Computed values

Calculations on Ta2V4O13 (space group C2/m) with DFT-r2SCAN yield a max. atomic moment of 0.77 Bohr magnetons, a saturation magnetisation μ_0M_s of 0.20 T and a magnetic energy difference ΔE = E_other − EFM (lowest-energy other order) of 2 meV per magnetic atom.
With r2SCAN+rVV10, we obtain for Rb6IrAu5Sb4 (space group P2/m) a max. atomic moment of 0.88 Bohr magnetons, a saturation magnetisation μ_0M_s of 0.00 T and a magnetic energy difference ΔE = E_other − EFM (lowest-energy other order) of -6 meV per magnetic atom.